formula; space group; case; theory; lattice parameter a [Å]; lattice parameter b [Å]; c [Å]; ρ_calc [g/cc]; nearest-neighbor distance averaged over all atoms [Å]; shortest center-to-vertex distance in the Ga coordination polyhedron [Å]
Al3GaO8Zn2; Cm; biaxial ε_∥ = +1.6%, (100) plane; DFT (PBEsol); 16.95; 3.140; 5.438; 4.726; 1.917; 1.842